When the gas-phase protolysis NiCp2 + CH3C(O)OH → Ni(CH3C(O)O)Cp + CpH is calculated with ωB97M-V//ωB97X-D3(BJ) (remark: this method missed its lab check on transition metals' reaction enthalpies), the Δ_rH(298 K) is 28.6 kJ/mol, the ΔG of reaction at 100 °C and 1 bar is 17.6 kJ/mol, the ΔG of reaction at 200 °C and 1 bar is 15.3 kJ/mol, the ΔG of reaction at 300 °C and 1 bar is 13.0 kJ/mol and the ΔG of reaction at 400 °C and 1 bar is 10.9 kJ/mol.